Simulation summary

| crystal | space group | system | method | remark | result |
|---|---|---|---|---|---|
| single MoS2 layer (BcB) between a lower WS2 layer (AbA) and an upper WS2 layer (CaC) | - | stacking written from the bottom layer up, anion sites capitalized, lattice mismatch fully accommodated by strain | rev-vdW-DF2 | not checked against measurements | van der Waals gap between the facing atomic planes of layers 1 and 2 from the bottom 3.030 Å; van der Waals gap between the facing atomic planes of layers 2 and 3 from the bottom 3.035 Å |
| SiH4/Ge(111)-(2×2) adatom/rest-atom reconstruction (bare) | - | non-dissociative adsorption, θ = 0.60 nm⁻² | HSE06-D3//r2SCAN+rVV10 | the same calculation in r2SCAN+rVV10 missed its lab check | energy of adsorption, negative when adsorption is favorable -0.37 eV |
| GaAs | - | Cl_{As} center, charge 0, atom: As with 4 Ga at 2.46 to 2.79 Å, 3.8 Å from the defect | r²SCAN | - | ground-state Bader charge of As -0.63 e; change in As Bader charge relative to the perfect crystal 0.04 e |
| Cu at the Σ5 (210)[001] symmetric tilt grain boundary of Rh (fcc) | - | dopant on Rh site, 6.19 dopant atoms/nm² | r²SCAN | - | nearest-neighbour Cu–Rh spacing (minimum) 2.34 Å; q_Bader(Cu solute) 0.19 e; dilation normal to the GB plane relative to the clean GB -0.18 Å |
| glassy Ga2O3 | - | O atom (bonded to 4 Ga; 3.24 Å from the defect) at an O vacancy (charge +2; the missing O was bonded to 3 Ga; nearest metals Ga at 2.4 Å, Ga at 2.5 Å, Ga at 2.6 Å, Ga at 3.5 Å and Ga at 3.5 Å) | LAK on r2SCAN geometries | such values missed their lab check; a learned potential made the glass; includes a lasting rearrangement of the glass | nuclear quadrupole coupling constant C_Q of ¹⁷O -0.79 MHz |
| Lu7Te | Cmcm | structure optimized with r2SCAN, axes chosen so that c > b > a | r2SCAN + SOC | a lower, magnetic state may exist | ⟨v_F⟩ 2.25 ×10⁵ m/s |
| reaction CH2C(CH2)CH2O* + O* → CH2C(CH2)CHO* + OH* on the Ru(10-11) surface | - | - | r2SCAN+rVV10//rev-vdW-DF2 | not checked against measurements | energy of reaction with all species adsorbed separately -0.02 eV |
| Al–W pair (neutral atoms, isolated) | - | spin treatment: unrestricted, state: lowest found | scalar-relativistic r2SCAN | - | number of excess majority-spin electrons at a distance of 0.7 Å 1; number of excess majority-spin electrons at a distance of 0.8 Å 1; number of excess majority-spin electrons at a distance of 0.9 Å 1; number of excess majority-spin electrons at a distance of 1 Å 1; number of excess majority-spin electrons at a distance of 1.1 Å 3; number of excess majority-spin electrons at a distance of 1.2 Å 3 |
| H-covered Si(111) surface, apart from the reacting sites | - | reaction SiH2Cl2(g) → SiHCl2* + H* (dissociative adsorption) at two neighbouring top atoms (bare Si and bare Si), 1.15 nm² surface cell | transition-state theory on rev-vdW-DF2//r2SCAN+rVV10 | r2SCAN+rVV10 missed its lab check on barriers | lg(r/s⁻¹) per free surface site, gas → TS, 1 Torr, 400 °C 4.5; lg(r/s⁻¹) per free surface site, gas → TS, 1 Torr, 600 °C 4.0; lg(r/s⁻¹) per free surface site, gas → TS, 1 Torr, 800 °C 3.7; lg(r/s⁻¹) per free surface site, gas → TS, 1 Torr, 1000 °C 3.5 |
| β-ZrF4(-111) slab | - | reaction Zr(CH3)4* → Zr vacancy + Zr(CH3)4(g) at a top Zr atom (originally bonded to 6 F), 1.80 nm² surface cell | ωB97M-V//r2SCAN+rVV10 | not checked against measurements | desorption energy (E_des) of the etch product 0.73 eV |
| oxygen vacancy (V_O) close to the interface between amorphous HfO2 and amorphous In2O3 | - | at a depth of 1.0 Å in amorphous HfO2 from interface 1 | r²SCAN | one site in one model; shallow levels aren't counted; a lower structure may be missing | only stable charge state within the gap of amorphous In2O3 2 e |
| gas-phase DEA reaction BOCl + e⁻ → BO⁻ + Cl | - | - | ωB97M-V//ωB97X-D3(BJ) | not checked against measurements | thermochemical reaction threshold ΔE(0 K) 2.60 eV |